When K2Re3Se6 (space group C2/c) is calculated with r2SCAN shifted to the HSE06 gap, the refractive index at 589 nm (perpendicular to the bc plane) is 3.19, the refractive index at 589 nm (along b) is 3.27 and the refractive index at 589 nm (along c) is 3.32.

When LaY2TaO7 (space group Cmcm) is calculated with r2SCAN shifted to the HSE06 gap, the refractive index at 589 nm (along a) is 2.06, the refractive index at 589 nm (along b) is 2.05 and the refractive index at 589 nm (along c) is 2.01.

When K5OBrCl2 (space group Immm) is calculated with r2SCAN+rVV10 shifted to the HSE06 gap, the refractive index at 589 nm (along a) is 1.59, the refractive index at 589 nm (along b) is 1.61 and the refractive index at 589 nm (along c) is 1.59.

We ran r2SCAN shifted to the HSE06 gap on Na2VO2(PO4) (space group P21/c) and found that its refractive index at 589 nm (along b) is 1.71, its refractive index at 589 nm (at 12° from a) is 1.72 and its refractive index at 589 nm (at 41° from c) is 1.76.

We ran r2SCAN+rVV10 shifted to the HSE06 gap on AgNpBr6 (space group C2/m) and found that its refractive index at 589 nm (at 54° from c) is 1.66, its refractive index at 589 nm (at 31° from a) is 2.19 and its refractive index at 589 nm (along b) is 2.21.

When Na5Ti2F13 (space group C2/m) is calculated with r2SCAN shifted to the HSE06 gap, the refractive index at 589 nm (at 25° from c) is 1.50, the refractive index at 589 nm (at 32° from a) is 1.51 and the refractive index at 589 nm (along b) is 1.52.

We ran r2SCAN shifted to the HSE06 gap+SOC on Zr2AtCl5 (space group Amm2) and found that its refractive index at 589 nm (along a) is 1.01, its refractive index at 589 nm (along b) is 1.98 and its refractive index at 589 nm (along c) is 2.21.

When Rb2Cu2CrS4 (space group P42/mcm) is calculated with r2SCAN shifted to the HSE06 gap, the refractive index at 589 nm (across c) is 2.59 and the refractive index at 589 nm (along c) is 2.01.

We ran r2SCAN shifted to the HSE06 gap on CaIn2HfO6 (space group R3) and found that its refractive index at 589 nm (across c) is 2.01 and its refractive index at 589 nm (along c) is 1.97.

We ran r2SCAN+rVV10 shifted to the HSE06 gap on TlBr5 (space group Cm) and found that its refractive index at 589 nm (along b) is 1.84, its refractive index at 589 nm (at 41° from c) is 2.51 and its refractive index at 589 nm (at 15° from a) is 2.83.

We ran r2SCAN+U shifted to the HSE06 gap on SrCo(PO4)2 (space group C2/m) and found that its refractive index at 589 nm (along c) is 2.14, its refractive index at 589 nm (along b) is 2.28 and its refractive index at 589 nm (perpendicular to the bc plane) is 2.78.

When CsAg2Sc3Se6 (space group C2/m) is calculated with r2SCAN+rVV10 shifted to the HSE06 gap, the refractive index at 589 nm (at 43° from a) is 3.06, the refractive index at 589 nm (along b) is 3.10 and the refractive index at 589 nm (at 22° from c) is 3.15.

We ran r2SCAN shifted to the HSE06 gap on Ba2EuTaO6 (space group R-3) and found that its refractive index at 589 nm (across c) is 1.98 and its refractive index at 589 nm (along c) is 1.97.

We ran r2SCAN+rVV10 shifted to the HSE06 gap on K2LiAlBi2 (space group Ibam) and found that its refractive index at 589 nm (along a) is 3.65, its refractive index at 589 nm (along b) is 3.52 and its refractive index at 589 nm (along c) is 3.98.

We ran r2SCAN shifted to the HSE06 gap+SOC on K3BiSc2Se6 (space group C2/m) and found that its refractive index at 589 nm (perpendicular to the ab plane) is 2.57, its refractive index at 589 nm (along b) is 2.97 and its refractive index at 589 nm (along a) is 2.97.

When V(CO3)2 (space group P-1) is calculated with r2SCAN+U+rVV10 shifted to the HSE06 gap, the refractive index at 589 nm (at 14° from c) is 1.78, the refractive index at 589 nm (at 56° from b) is 2.16 and the refractive index at 589 nm (at 30° from a) is 2.34.

When Li2NdGdF8 (space group I-4) is calculated with r2SCAN shifted to the HSE06 gap, the refractive index at 589 nm (across c) is 1.47 and the refractive index at 589 nm (along c) is 1.49.

When Mg2Ta2VO8 (space group C2/c) is calculated with r2SCAN+U shifted to the HSE06 gap, the refractive index at 589 nm (along b) is 2.15, the refractive index at 589 nm (at 42° from a) is 2.15 and the refractive index at 589 nm (at 41° from c) is 2.17.

We ran r2SCAN shifted to the HSE06 gap on Bi2SnO5 (space group Pnma) and found that its refractive index at 589 nm (along a) is 2.29, its refractive index at 589 nm (along b) is 2.48 and its refractive index at 589 nm (along c) is 2.32.

When YAgSe2 (space group R-3m) is calculated with r2SCAN+rVV10 shifted to the HSE06 gap, the refractive index at 589 nm (across c) is 2.46 and the refractive index at 589 nm (along c) is 2.68.

We ran r2SCAN+U shifted to the HSE06 gap on Ca2FeAl2HSi4BO16 (space group P-1) and found that its refractive index at 589 nm (at 35° from a) is 1.68, its refractive index at 589 nm (at 25° from c) is 1.69 and its refractive index at 589 nm (at 41° from b) is 1.69.

When C10H9ClN2O4 (space group P21) is calculated with r2SCAN+rVV10 shifted to the HSE06 gap, the refractive index at 589 nm (along b) is 1.60, the refractive index at 589 nm (at 28° from c) is 1.86 and the refractive index at 589 nm (at 44° from a) is 1.97.

When C6H5FN2O (space group P21/c) is calculated with r2SCAN+rVV10 shifted to the HSE06 gap, the refractive index at 589 nm (at 45° from a) is 1.48, the refractive index at 589 nm (along b) is 1.86 and the refractive index at 589 nm (at 44° from c) is 2.26.

We ran r2SCAN+rVV10 shifted to the HSE06 gap on C14H24FeKN8 (space group I4/m) and found that its refractive index at 589 nm (across c) is 1.63 and its refractive index at 589 nm (along c) is 1.64.